First-principles data

Crystal, Case, Method, Remark, Reaction energy of the conversion [eV]
"clean Y₂O₃(111), bixbyite (D5_3) structure", "reaction Y* + TaF5(g) → [1 Ta in Y's place, with 2 F adsorbed]* + YF3(g) at a top Y atom (originally bonded to 5 O), 1.94 nm² cell", HSE06-D3(BJ)//r2SCAN+rVV10, not checked against measurements, -2.91
bare MnO(100) surface, "reaction Mn* + WF6(g) → [1 W in Mn's place, with 4 F adsorbed]* + MnF2(g) at a top Mn atom (originally bonded to 5 O), 1.35 nm² cell", rev-vdW-DF2//r2SCAN+rVV10, not checked against measurements; the new atom lies far from the old one's site, -1.12
amorphous SiO₂ at a free-OH density of 1.4 nm⁻², "reaction Si* + SnCl4(g) → [1 Sn in Si's place]* + SiCl4(g) at a top Si atom (originally bonded to 4 O), 1.45 nm² cell", HSE06-D3(BJ)//r2SCAN+rVV10, "not checked against measurements; another Si also takes a fifth neighbour, which the equation doesn't show; one patch of a glass that a learned potential made; the site is in a strained three-membered ring; the surface is metastable, as it has a lower form", 2.30